Simulation summary

| Compound | Symmetry | System | Theory | Remark | Mean electron effective mass [electron masses] | measured |
|---|---|---|---|---|---|---|
| LiO6RbTa2 | R32 | 20 GPa | GGA-PBEsol | - | 0.48 | - |
| O9Pb3Ti2Zr | P4mm | ε_biax = +1.5% in the (001) plane | DFT-LDA | - | 0.86 | - |
| ordered WS1.25Se0.75 | P3m1 | ε_biax = -3% in the (0001) plane, all other strains zero | GFN1-xTB (tight binding) | - | 0.60 | - |
| open-framework silicon (Si24) | Cmcm | ε_biax = +3% in the (100) plane | GFN1-xTB (tight binding) | doubtful | 0.40 | unstrained Si (phase not stated): electron mass 0.19 m_e (lowest value of the anisotropic mass) |
| β-quartz silicon dioxide | - | ε_biax = -2.4% in the (0001) plane | r²SCAN+rVV10 | - | 0.52 | SiO2 (amorphous): electron mass 0.5 m_e (film, tunnelling effective mass, thermally grown thin oxide, Fowler-Nordheim tunnelling) |
| BiLi6Sb | R-3m | - | r²SCAN | - | 0.35 | - |
| IGZO | R3m | - | GGA-PBEsol | - | 0.19 | InGaZnO4 (amorphous): electron mass 0.34 m_e |
| CdMg2O6Zn3 | Cm | uniaxial strain ε = -0.75% along [001] | GGA-PBEsol | - | 0.20 | - |
| Mg3SSe7Zn5 | Pm | ε_biax = -3% in the (010) plane | GGA-PBE | - | 0.14 | - |
| La2O6ScY | Amm2 | - | r²SCAN | - | 1.04 | - |
| thortveitite-type indium germanate | C2/m | 5 GPa | GGA-PBEsol | - | 0.23 | - |
| MgO8W2Zn | P2 | ε_biax = +3% in the (001) plane, all other strains zero | GGA-PBE | - | 1.53 | - |
| platinum diphosphide | Pa-3 | using the PtAs2 cell parameters | DFT-LDA | - | 0.14 | - |
| cubic zirconium dioxide | - | 5 GPa | WC | - | 0.77 | - |
| La2LuScO6 | Pm | - | GGA-PBEsol | - | 0.64 | - |
| As4Ca4GaLi | Cm | - | GGA-PBE | doubtful: the gap is so narrow that the bands may be inverted | 0.13 | - |
| ordered Sc0.75In0.25N | P2_1/m | uniaxial strain ε = -1.5% along [100] | r²SCAN | - | 0.48 | - |
| AlAs5Ga6P2 | R3m | uniaxial strain ε = +1% along [0001] | DFT-LDA | - | 0.05 | - |
| MgPb4Se3Te2 | Cm | +1.5% shear strain between [100] and [010] | DFT-LDA | - | 0.20 | - |
| PbTi2SnO6 | P4/mmm | at 3 GPa | TPSS | doubtful | 0.65 | - |
| CsKNiF6 | F-43m | - | PBE+U | - | 3.62 | - |
| FeGa2LaO6 | I-42m | - | GGA-PBEsol | - | 1.71 | - |
| ordered In1.5Ga0.5O3 | R32 | ε_biax = +0.75% in the (10-10) plane | GGA-PBEsol | - | 0.16 | - |
| tin(IV) selenide | Ibam | - | r²SCAN+D3(BJ) | - | 0.51 | SnSe2 (trigonal, P-3m1): electron mass 0.4 m_e |
| GaIn3SSe3 | P3m1 | ε_biax = +1% in the (0001) plane | PBE+D3(BJ) | doubtful: the gap is so narrow that the bands may be inverted | 0.07 | - |
| Al2O6SrZr | P4/mmm | - | GGA-PBEsol | - | 0.59 | - |
| Ba3Sn2 | P43212 | -1% uniaxial strain along [001] | mBJ | doubtful: the k-points may have missed a band edge, or a crossing of bands | 1.05 | - |
| scheelite-type INaO4 | I4_1/a | ε_biax = -3% in the (001) plane | GGA-PBE | - | 0.52 | - |
| ordered Ga0.625Al0.375Se | P3m1 | ε_biax = +2% in the (0001) plane | r²SCAN+D3(BJ) | - | 0.53 | - |
| Cs2F3GaI3Tl | R3m | - | GGA-PBE | - | 0.62 | - |
| cubic gallium(III) arsenide | - | - | GGA-PBEsol | - | 0.02 | electron mass 0.067 m_e (zinc blende, 0 K) |
| YSi2VO8 | I-4m2 | on the lattice of InSi2VO8 | mBJ | doubtful | 5.49 | - |